Simulation summary

## C₁₇H₁₅IO₂S in P-1, #2
r2SCAN+rVV10 results
m_e* (DOS): 5.1 m₀
electron effective density of states (Nc) at 300 K: 2.9e+20 cm⁻³
spacing of the two lowest CBs: 0.05 eV
effective mass of holes: 5.1 m₀
density of states effective mass of holes: 5.4 m₀
effective DOS N_v (T = 300 K): 3.2e+20 cm⁻³